DFT results

monoclinic K3PrHo2Te6 in C2/m, monoclinic
functional: r²SCAN+rVV10
distance to the next valence band: 0.00 eV

tetragonal NbPd2Al3 in P4/mmm, tetragonal
functional: r²SCAN
states at the Fermi level per eV per atom of its element (Nb 4d): 0.60
states at the Fermi level per eV per atom of its element (Pd 4d): 0.16
states at the Fermi level per eV per atom of its element (Al 3p): 0.20

tetragonal MgZrRh in P4/nmm, tetragonal
functional: r²SCAN
resistivity times mean free path along worst axis: 23.9 ×10⁻¹⁶ Ω m²

monoclinic La2Mg3Cu2Al in Cm, monoclinic
functional: r²SCAN
absorption of a small sphere in water (400 to 700 nm): 17 μm²/μm³
absorption of a small sphere in water (700 to 1350 nm): 4.2 μm²/μm³

hexagonal SrCaPd4Ge2 in P-6m2, hexagonal
functional: r²SCAN
elastic constant (C11): 146 GPa
elastic constant (C12): 79.5 GPa
elastic constant (C13): 32.8 GPa
elastic constant (C33): 79.3 GPa
elastic constant (C44): 20.4 GPa

Er3Pd8Sb4 in Fm-3m
functional: r²SCAN
elastic constant (C11): 169 GPa
elastic constant (C12): 109 GPa
elastic constant (C44): 34.7 GPa

Mn2Rh in Cmcm
functional: r²SCAN
formation energy: -0.39 eV per atom

rhombohedral Na4Zr3S8 in R-3m, rhombohedral
functional: r²SCAN
formation energy: -1.67 eV per atom